* MoO₂Br₂* → MoOBr₂* + O* on Br-precovered, Si-terminated Mo₃Si(110) (7.4 Br/nm²), cell cross-section 1.35 nm^2: harmonic transition-state theory on r2SCAN+rVV10//rev-vdW-DF2 (remark: the same calculation in rev-vdW-DF2 missed its lab check on clean surfaces' barriers; the layer rearranges into a higher form than its reference, and a lower one may exist; no saddle, and the path may rise further; may be too fast, as any rise to the separated fragments isn't counted) log10 of the forward rate constant in s⁻¹ (200 °C) 5.5, log10 of the forward rate constant in s⁻¹ (300 °C) 6.4, log10 of the forward rate constant in s⁻¹ (400 °C) 7.0
* elementary step Si₂H₆* → 2 SiH₃* on a NiSi(111) slab exposing both Ni and Si and precovered with 1.7 CH₂CHCH₂/nm², cell cross-section 1.16 nm^2: r2SCAN+rVV10//rev-vdW-DF2 (remark: the same calculation in rev-vdW-DF2 missed its lab check on clean surfaces' barriers; the saddle has no imaginary mode on a rigid slab; the surface itself rearranges; an earlier saddle may be higher; it binds differently on the clean surface) energy of the transition state less that on the clean surface, both relative to the gas -0.39 eV
* TiSi₂O₆ in non-crystalline form, one Kr atom, at one cell's bottleneck, in a ring of 2 Ti, 4 Si and 6 O atoms, centred 1.86 Å from the nearest atom of the undisturbed glass, closest contact Kr to O 2.73 Å: transition-state theory on r2SCAN+rVV10 (remark: not checked against measurements; a learned potential made the glass; uncertain by an order of magnitude or more; a real film may be far more permeable) log10 of the permeability in mol/(m s Pa) (that cell's, dilute gas, 25 °C) -48.3, log10 of the permeability in mol/(m s Pa) (that cell's, dilute gas, 200 °C) -35.8, log10 of the permeability in mol/(m s Pa) (that cell's, dilute gas, 400 °C) -29.5, log10 of the permeability in mol/(m s Pa) (that cell's, dilute gas, 900 °C) -23.1
* the reaction H2O2* → OOH* + H* on Ir(111) precovered with 1.9 (Cp) per nm², 1.61 nm² cell: optB88-vdW//rev-vdW-DF2 (remark: the same calculation in rev-vdW-DF2 missed its lab check on clean surfaces' barriers; the layer has a lower arrangement that the search missed; the clean surface's cell may differ in width) energy of the transition state less that on the clean surface, both relative to the gas -0.21 eV
* Ru(C₂H₅)Cl₃* → Ru(C₂H₄)Cl₃* + H* on Al/Ru-terminated RuAl(110): r2SCAN+rVV10//rev-vdW-DF2 (remark: this method puts whole depositions too far uphill; the slab's lower magnetic state isn't used) reaction energy (each species adsorbed separately) -0.35 eV
* intermediate of the gas-phase protolysis Ru(C2H5)Cp(CO)2 + CH3OH → Ru(CH3O)Cp(CO)2 + C2H6, singlet, in which the incoming O or N is bound to a CO's carbon: PBE0-D3(BJ)//ωB97X-D3(BJ) (remark: not checked against measurements) enthalpy at 298 K relative to the separated reactants 41.0 kJ/mol
* bilayer of GaSe-type Ga2SeTe (Se-Ga-Ga-Te from the bottom) on SnSe2 in AbC AccA stacking, sites labeled bottom to top, uppercase for anions and lowercase for cations, strained to the same lattice parameter: HSE06 on r2SCAN+rVV10 geometries (remark: not checked against measurements) theoretical band gap 0.6 eV
* an SnS-type monolayer of SnGeTe2 (Ge and Te above, Sn and Te below), uniform polarization reversal at fixed lattice: r2SCAN (remark: not checked against measurements) switching barrier 144.19 meV per 4-atom cell
* P diffusion along the (10-11)[1-210] symmetric tilt grain boundary in hcp Ru: RPBE (remark: the same calculation in r2SCAN missed its lab check) activation energy including any defect formation (along [1-210]) 3.03 eV, activation energy including any defect formation (along [10-1-2]) 3.80 eV, activation energy in the easiest direction minus the bulk's -0.33 eV, activation energy in the easiest direction minus the bulk's, plus the segregation energy -1.38 eV
* monoclinic ZrO2 (P21/c), La on Zr's site next to Ta on Zr's site, charge -1, spin 1/2, about C1 symmetry, nucleus: O with 3 Zr at 2.09 to 2.36 Å, 1 Ta at 2.23 Å and 1 O at 2.39 Å, 2.23 Å from the atom with the most spin: DD-PBE0 on HSE06 geometries (remark: the sign means little, as η is near 1) quadrupole coupling eQVzz/h of ¹⁷O 1.31 MHz
* Hf(NH₂)(HF)F₂(ads) → Hf(NH₂)F₂(ads) + HF(ads) on mixed-terminated (Hf/N) HfN(100): RPBE//rev-vdW-DF2 (remark: freeing the products takes more than this barrier; a reactant or product has no intact minimum; the top lies below the separated reactants or products) activation barrier from the adsorbed reactant -0.23 eV
* BSG (Si₃₀B₈O₇₂, B:Si = 4:15), reaction Si-O + NH3 → Si-NH2 + H-O of one molecule with one Si-O bond, transition state for attack on a representative 1.61 Å Si–O bond, attacked Si coordinated by 4 O, leaving O by 2 Si at 148° to that bond: r2SCAN+rVV10 (remark: the glass is a bond-switching model) imaginary wavenumber with the rest of the glass held still 180 cm-1, distance from the attacked Si to the leaving O 2.56 Å, distance from the attacked Si to the molecule's N 1.82 Å, distance from the molecule's N to the transferred H 1.12 Å, distance from the leaving O to the transferred H 1.42 Å
* amorphous phase of In-Ga-Zn-O with 1:1:2 cation stoichiometry, O vacancy with one H 4.0 Å away (charge 0; as H on metal; the missing O was bonded to 2 In and 2 Zn; the metals nearest to the vacant site are Ga at 1.8 Å, In at 2.0 Å, Zn at 2.1 Å, Zn at 2.8 Å and Zn at 3.3 Å): HSE06 (remark: not checked against measurements; a learned potential made the glass; a separate and much higher structure than the next lower charge's) energy relative to the mean of the two neighbouring charge states (positive if this form is never stable) 2.00 eV
* GaN (gallium nitride), (Li(Ga)–Fe(Ga)) defect complex, charge +1, spin 3, about Cs symmetry, nucleus: Fe with 4 N at 1.84 to 1.95 Å, part of the defect and with the most spin: PBEsol on HSE06 geometries (remark: may be spin-contaminated; not a gapped ground state in this method) net spin on the atom (in its Voronoi cell) 3.197 electrons
* amorphous In-Ga-Zn oxide (In:Ga:Zn = 1:4:1), O atom (of a hydroxyl; neighbours Ga at 1.98 Å (which has 5 O), In at 2.29 Å (6 O); H at 0.966 Å; 0.97 Å from the defect) at interstitial H (charge -1; as a hydroxyl; nearest metals Ga at 2.4 Å, Ga at 2.4 Å, Ga at 2.5 Å, In at 2.6 Å and Ga at 2.8 Å): HSE06 on r2SCAN geometries (remark: such values missed their lab check; a learned potential made the glass; metals trap two of the electrons, and in HSE06 such forms are almost never as stable as charge +1; includes a lasting rearrangement of the glass) quadrupole coupling C_Q of ¹⁷O -6.77 MHz, field-gradient asymmetry η 0.56
* 3-layer stack of α-In2Se3 (fourfold side down) in AbBcA CaAbC BcCaB stacking, stacking sequence read from the bottom up, capital letters denote anions: rev-vdW-DF2 (remark: not checked against measurements) lattice constant (fixed at the lone layer's) 4.057 Å
* O-vacancy complex with 2 N in place of 2 neighboring O, near the interface between amorphous SiO₂ and the amorphous InGaZnO₄ beneath it, 0.3 Å from interface 1 on the amorphous SiO₂ side: HSE06 (remark: one site in one model) net spin moment (charge state -2) 0.00 μB
* amorphous In-Ga-Zn oxide (In:Ga:Zn = 2:3:1), Ga atom (neighbours O at 1.87, 1.87 and 1.88 Å; H at 1.58 Å; nearest metal Ga at 3.04 Å; 1.58 Å from the defect) at an O vacancy holding one H (charge +1; as H on metal; the missing O was bonded to 2 Ga and 1 Zn; nearest metals Ga at 1.7 Å, Zn at 2.2 Å, Ga at 2.2 Å, Zn at 2.8 Å and Ga at 3.2 Å): LAK ΔSCF on r2SCAN geometries (remark: not checked against measurements; a learned potential made the glass; includes a lasting rearrangement of the glass; without the cell's charged background, about 0.2 eV higher per unit of positive charge) core-level Ga 2p binding-energy shift (relative to its element's mean in the defect-free film) 0.21 eV
* am-Ga₂O₃, 15 O atoms (those within 4 Å of the defect) at an O vacancy (charge +2; the missing O was bonded to 3 Ga; nearest metals Ga at 1.6 Å, Ga at 2.1 Å, Ga at 2.2 Å, Ga at 3.1 Å and Ga at 3.3 Å): r2SCAN (remark: not checked against measurements; a learned potential made the glass; includes a lasting rearrangement of the glass; without the cell's charged background, about 0.2 eV higher per unit of positive charge) mean initial-state O 1s binding-energy shift (relative to the same atoms without the defect) 0.02 eV
* SrTiO₃ in the cubic Pm-3m structure with 2.08% of the O atoms replaced by F (1.0×10²¹ cm⁻³), without spin-orbit coupling, periodic arrangement of neutral dopant atoms, undoped bulk r2SCAN cell dimensions: r2SCAN (remark: the same calculation in HSE06 missed its lab check; forms that distort the whole host were lower) Fermi level above the valence band edge 2.566 eV, optical effective mass of the electrons 0.757 m_e, unscreened plasma energy 1.38 eV
* amorphous In-Ga-O with In:Ga = 1:5, O atom (bonded to 1 In and 2 Ga; 3.34 Å from the defect) at an O vacancy holding two H (charge +2; as one H on metal and a hydroxyl; the missing O was bonded to 3 Ga; nearest metals Ga at 1.9 Å, Ga at 2.2 Å, Ga at 2.3 Å, In at 3.5 Å and Ga at 3.7 Å): r2SCAN (remark: not checked against measurements; a learned potential made the glass; without the cell's charged background, about 0.2 eV higher per unit of positive charge; with the core hole its sign may differ) initial-state O 1s binding-energy shift (relative to its element's mean in the defect-free film) -0.03 eV, initial-state O 1s binding-energy shift (relative to the same atom without the defect) 0.14 eV
* Pt at the Σ5 (210)[001] symmetric tilt grain boundary in fcc Rh, one solute atom per 0.81 nm²: r2SCAN (remark: not checked against measurements; the host has moments that may be an artifact) free-surface segregation energy from a substitutional site in bulk Rh (negative if bound) (solute at its most stable site on either fracture surface) -0.39 eV
* amorphous In-Ga-Zn oxide (In:Ga:Zn = 1:3:6), O atom (bonded to 2 Ga and 2 Zn; 3.66 Å from the defect) at an O vacancy (charge 0; the missing O was bonded to 1 Ga and 3 Zn; nearest metals Zn at 1.5 Å, Ga at 2.2 Å, Zn at 2.4 Å, Zn at 2.6 Å and Ga at 3.1 Å): r2SCAN (remark: such values missed their lab check; a learned potential made the glass; it may ionize in a larger cell) quadrupole coupling C_Q of ¹⁷O 3.66 MHz, field-gradient asymmetry η 0.64
* gas-phase adduct of RuCl₂(CO)₃ with CH₃OH preceding protonolysis to Ru(CH₃O)Cl(CO)₃ and HCl, in the singlet electronic state: PW6B95-D3(BJ)//ωB97X-D3(BJ) (remark: not checked against measurements) enthalpy at 298 K relative to the separated reactants -113.4 kJ/mol
* O3 adsorbed on a free monolayer of MoSe2, coverage 0.66 per nm², intact: rev-vdW-DF2//r2SCAN+rVV10 (remark: not checked against measurements; the gap nearly closes, so it's sensitive to the cell and method) adsorption energy (negative if bound) -0.32 eV
* gas-phase adduct of Ta(CH₃O)₃F₂ with CH₃OH preceding protonolysis to Ta(CH₃O)₄F and HF, in the singlet electronic state: PW6B95-D3(BJ)//ωB97X-D3(BJ) (remark: not checked against measurements) enthalpy at 298 K relative to the separated reactants -69.2 kJ/mol
* aqueous cleavage of the Si-N bond of Si(OPO(OH)2)(OH)2-NHSiH3 (a cluster model of nitride in phosphoric acid) by two HF, 3 extra explicit H2O, [preassociated etchant] = 1 M, associative mechanism: ωB97M-V/SMD//B3LYP-D4 (remark: this method missed its lab check; ωB97M-V's Si-N barriers are far below those from measured etch rates) gas-phase electronic part of the Gibbs energy barrier at 25 °C 10.8 kJ/mol, continuum solvation part of the Gibbs energy barrier at 25 °C 9.5 kJ/mol, zero-point part of the Gibbs energy barrier at 25 °C 5.3 kJ/mol, thermal enthalpy part of the Gibbs energy barrier at 25 °C -2.3 kJ/mol, entropic (-TΔS) part of the Gibbs energy barrier at 25 °C 6.1 kJ/mol
* β-Si3N4(0001) with 6.0 Si-H and 6.0 NH per nm², O atom (in OH; bonded to H, and to Si of the surface; donating an H bond to N) of reacted O3 (split into OH (with H from the slab, on Si), O (on Si) and O (on N)), areal coverage of 0.67 per square nanometer: HSE06 ΔSCF on r2SCAN+rVV10 geometries (remark: its lab check passed, but had no case like this; other products may be lower) core-level O 1s binding energy (from the vacuum level of the adsorbate-free surface, calibrated to one measured line) 536.50 eV
* 2×2 adatom structure of clean Ge(111), reaction B(CH3)3(g) → B(CH3)2* + CH3* (dissociative adsorption; B(CH3)2 goes to the Ge rest atom and CH3 to the Ge adatom) at an adatom and the nearest rest atom (bare Ge and bare Ge), periodic surface cell, 1.66 nm²: HSE06-D3(BJ)//r2SCAN+rVV10 (remark: not checked against measurements) adsorption energy before reaction (negative if bound) -0.54 eV, reaction energy (from the separated reactants to the product) -0.78 eV, reaction energy (from the separated reactants to the product, at the best site found) -1.07 eV
* amorphous In-Ga oxide (In:Ga = 3:1), O atom (bonded to 2 In and 1 Ga at 1.83 to 2.15 Å), defect-free, quenched sample 5: r2SCAN (remark: such values missed their lab check; a learned potential made the glass) quadrupole coupling C_Q of ¹⁷O 5.42 MHz, field-gradient asymmetry η 0.42
* clean AlN(10-10) surface, surface N atom (bonded to 3 Al, and to Mo of the adsorbate; level with the adsorbate-free surface's top heavy atom) beside reacted MoF6 (split into F4Mo (on Al and N) and 2 × F (on Al)), areal coverage of 1.08 per square nanometer: r2SCAN ΔSCF on r2SCAN+rVV10 geometries (remark: its lab check passed, but had no case like this; other products may be lower; less sure, as electrons probably drifted into a level that the hole pulls down) core-level N 1s binding energy (from the vacuum level of the adsorbate-free surface, calibrated to one measured line) 402.13 eV, core-level N 1s binding-energy shift (relative to the substrate's own line) 1.02 eV, final-state (screening) part of the N 1s shift (relative to the substrate's own line) -0.44 eV
* wurtzite BeO (P63mc), Li on Be's site, net spin 2 μB at charge +1 and 1 μB at charge 0: DD-r2SCAN mass-weighted displacement ΔQ between the charge states (+1/0) 1.10 amu^½ Å, largest displacement of an atom between the charge states (+1/0) 0.18 Å